{"compound": "tetragonal Au₂InAl₃", "space_group": "P-4m2, no. 115", "method": "MACE-MPA-0 (machine-learned potential)", "lowest zone-centre optic mode frequency (negative when imaginary) [cm⁻¹]": 63.66}
{"compound": "tetragonal V₄CrFe", "space_group": "P4/mmm, no. 123", "system": "+2% (001) biaxial strain, out-of-plane dimension fixed", "method": "hybrid DFT (HSE06)", "lowest zone-centre optic mode frequency (negative when imaginary) [cm⁻¹]": 111.0}
{"compound": "tetragonal Rb₂HfBr₆", "space_group": "I4/m, no. 87", "method": "DFT (r2SCAN)", "lowest zone-centre optic mode frequency (negative when imaginary) [cm⁻¹]": 14.90, "direction-averaged optical dielectric constant": 3.146, "long-wavelength refractive index n∞ averaged over polarisation directions": 1.774, "birefringence Δn (ne − no)": -0.002}
{"compound": "Cd4MgTe5", "space_group": "I-4m2", "method": "DFT (PBEsol)", "lowest zone-centre optic mode frequency (negative when imaginary) [cm⁻¹]": 28.54}
{"compound": "orthorhombic NbZr₂C", "space_group": "Cmcm, no. 63", "method": "hybrid DFT (HSE06)", "lowest zone-centre optic mode frequency (negative when imaginary) [cm⁻¹]": 82.73}
{"compound": "NiB4", "space_group": "R-3m", "method": "DFT (PBEsol)", "lowest zone-centre optic mode frequency (negative when imaginary) [cm⁻¹]": 291.2}
{"compound": "tetragonal Ba₂CdWO₆", "space_group": "I4/m, no. 87", "system": "at a pressure of 4 GPa", "method": "hybrid DFT (HSE06)", "lowest zone-centre optic mode frequency (negative when imaginary) [cm⁻¹]": 41.12}
{"compound": "SrSbBiO6", "space_group": "P312", "system": "-1.5% uniaxial strain along [11-20]", "method": "DFT (PBEsol)", "lowest zone-centre optic mode frequency (negative when imaginary) [cm⁻¹]": 104.4, "direction-averaged optical dielectric constant": 4.005, "long-wavelength refractive index n∞ averaged over polarisation directions": 2.001}
{"compound": "trigonal SiSn", "space_group": "P3m1, no. 156", "method": "DFT (r2SCAN)", "lowest zone-centre optic mode frequency (negative when imaginary) [cm⁻¹]": 42.74}
{"compound": "rhombohedral InAl₄P₄N", "space_group": "R3m, no. 160", "method": "PET-MAD-S 1.6+D3(BJ) (machine-learned potential)", "lowest zone-centre optic mode frequency (negative when imaginary) [cm⁻¹]": 51.64}
{"compound": "trigonal BiTeF", "space_group": "P3m1, no. 156", "system": "+0.8% uniaxial deformation along [11-20]", "method": "r2SCAN+D3(BJ)", "lowest zone-centre optic mode frequency (negative when imaginary) [cm⁻¹]": 70.06}
{"compound": "rhombohedral PtAl₄Si", "space_group": "R-3m, no. 166", "method": "PET-OMat-S (machine-learned potential)", "lowest zone-centre optic mode frequency (negative when imaginary) [cm⁻¹]": 93.67}
{"compound": "Zn2InAl3O8", "space_group": "R-3m", "method": "DFT (r2SCAN)", "lowest zone-centre optic mode frequency (negative when imaginary) [cm⁻¹]": 140.6, "directionally averaged lattice thermal conductivity κL at room temperature [W/m·K]": 18.75, "in-plane (⊥ c) lattice thermal conductivity at room temperature [W/m·K]": 16.88, "κph ∥ c at room temperature [W/m·K]": 22.48, "orientation-averaged phonon thermal conductivity at room temperature for isotopically pure material [W/m·K]": 18.98}
{"compound": "trigonal CaVZnF₆", "space_group": "P312, no. 149", "method": "DFT (r2SCAN)", "lowest zone-centre optic mode frequency (negative when imaginary) [cm⁻¹]": 116.3}
{"compound": "rhombohedral La₂MnSn", "space_group": "R3m, no. 160", "method": "DFT (PBEsol)", "remark": "not the ground state", "lowest zone-centre optic mode frequency (negative when imaginary) [cm⁻¹]": 81.56}
{"compound": "antiperovskite Sr₃SnO", "system": "biaxially strained by +1.2% in the (001) plane", "method": "MACE-MPA-0 (machine-learned potential)", "lowest zone-centre optic mode frequency (negative when imaginary) [cm⁻¹]": 71.18}
{"compound": "tetragonal MgScNO", "space_group": "P4/mmm, no. 123", "system": "at a pressure of 10 GPa", "method": "DFT (PBEsol)", "lowest zone-centre optic mode frequency (negative when imaginary) [cm⁻¹]": 262.1, "directionally averaged lattice thermal conductivity κL at room temperature [W/m·K]": 39.44, "in-plane (⊥ c) lattice thermal conductivity at room temperature [W/m·K]": 40.43, "κph ∥ c at room temperature [W/m·K]": 37.45, "orientation-averaged phonon thermal conductivity at room temperature for isotopically pure material [W/m·K]": 41.48}
{"compound": "cubic CoAl₂", "space_group": "Fm-3m, no. 225", "method": "vdW-DF-C09", "lowest zone-centre optic mode frequency (negative when imaginary) [cm⁻¹]": 266.5}
{"compound": "tetragonal MgScHf", "space_group": "I4mm, no. 107", "method": "DFT (PBEsol)", "lowest zone-centre optic mode frequency (negative when imaginary) [cm⁻¹]": 166.8, "phonon contribution to the basal-plane electrical resistivity at room temperature [μΩ·cm]": 30.87, "phonon-limited resistivity along the c axis at room temperature [μΩ·cm]": 61.35, "total EPC strength λ": 0.298, "mean free path of electrons at room temperature [nm]": 8.467}
{"compound": "cubic NbOsSb", "space_group": "F-43m, no. 216", "method": "GAM", "lowest zone-centre optic mode frequency (negative when imaginary) [cm⁻¹]": 184.0}
{"compound": "monoclinic Cu₂Au₂Ag", "space_group": "C2/c, no. 15", "system": "biaxially strained by -0.75% in the (001) plane", "method": "PET-OMat-S (machine-learned potential)", "lowest zone-centre optic mode frequency (negative when imaginary) [cm⁻¹]": 30.96}
{"compound": "rhombohedral BaSrS₂O₈", "space_group": "R-3, no. 148", "system": "at a pressure of 5 GPa", "method": "hybrid DFT (HSE06)", "lowest zone-centre optic mode frequency (negative when imaginary) [cm⁻¹]": 74.53}
{"compound": "tetragonal Ce₄Mn₄SiGe₃", "space_group": "I4mm, no. 107", "system": "at a pressure of 20 GPa", "method": "DFT (r2SCAN)", "lowest zone-centre optic mode frequency (negative when imaginary) [cm⁻¹]": 67.72}
{"compound": "tetragonal ZnNi₂AuN", "space_group": "P4/mmm, no. 123", "method": "DFT (PBEsol)", "lowest zone-centre optic mode frequency (negative when imaginary) [cm⁻¹]": 77.12, "phonon contribution to the basal-plane electrical resistivity at room temperature [μΩ·cm]": 49.05, "phonon-limited resistivity along the c axis at room temperature [μΩ·cm]": 43.67, "total EPC strength λ": 0.461, "mean free path of electrons at room temperature [nm]": 3.531}